With transition-state theory on rev-vdW-DF2//r2SCAN+rVV10, we obtain for the reaction Ru(EtCp)2 → C14H17Ru* + H* (by C-H scission; Ru(EtCp)2 = bis(ethylcyclopentadienyl)ruthenium) at a full inhibitor layer of trimethoxy(propyl)silane (bound by Si(nPr)(OMe)3 → SiC5H13O2* + CH2O* + ½ H2; 2.0 per nm²) on bare Mo(110) (1.54 nm² cell, gas at 10 Pa) (remark: not checked against measurements; an unconfirmed saddle; assumes that the H is carried off; with estimated vibrations) a log10 of the net turnover frequency in s⁻¹ at 150 °C, neglecting competing reactions of -3.9, a log10 of the net turnover frequency in s⁻¹ at 250 °C, neglecting competing reactions of -3.4 and a log10 of the net turnover frequency in s⁻¹ at 350 °C, neglecting competing reactions of -3.1.

Calculations on a Sc_Si center in diamond cubic silicon in Fd-3m, No. 227 (μ_tot(q = +1) = 0 μB, μ_tot(q = 0) = 1 μB, q = +1 in a metastable atomic configuration) with HSE06 hybrid DFT (remark: one charge would lose its carrier to a band) yield a (0/+) CTL above the VBM of -0.04 eV and a (0/+) CTL below the CBM of 1.18 eV.